DFT results

| crystal | system | theory | remark | ¹⁷O quadrupolar coupling constant C_Q [MHz] |
|---|---|---|---|---|
| amorphous InGaZnO4 (cooled at 270 K/ps) | O atom (bonded to 1 In, 1 Ga and 1 Zn at 1.80 to 2.12 Å), defect-free, quenched sample 2 | HSE06 on r²SCAN geometries | such values missed their lab check; a learned potential made the glass | 5.17 |